{"formula": "otherwise H-covered 4H-SiC(000-1)", "case": "reaction SiCl2(g) → SiCl2* (addition to dangling bonds; one Si atom bonds to the bare site) at a bare C atom, a neighbouring C bears H, 0.98 nm² cell", "xc": "r2SCAN+rVV10", "length of the new Si-C bond in the product [Å]": 1.85}
{"formula": "amorphous SiO2 with 4.1 F per nm²", "case": "etch step (*O)2SiF2 + CF3(g) → (*O)SiF2(CF3) + *O• (CF3• breaking the Si-O back bond, from the Si side), at a site with one Si that starts bonded to F at 1.56, F at 1.58, O at 1.60 and O at 1.61 Å, whose 1.61 Å bond breaks, 1.45 nm² cell", "xc": "r2SCAN+rVV10", "remark": "one patch of a glass that a learned potential made; one site of one small amorphous model; the surface is metastable, as it has a lower form", "length of the new Si-C bond in the product [Å]": 1.92}
{"formula": "Si(100)-(2×1), with one H on each dimer atom", "case": "reaction Si-H* + RuCpEt(CO)2 → Si-Et* + RuH(C5H5)(CO)2 (RuCpEt(CO)2 = dicarbonyl(cyclopentadienyl)(ethyl)ruthenium), 1.18 nm² cell", "xc": "r2SCAN+rVV10", "length of the new Si-C bond in the product [Å]": 1.89}